Zn3Y2Mn [P4/mmm, tetragonal] / HISS (remark: doubtful) / volume per atom 20.7 Å³ per atom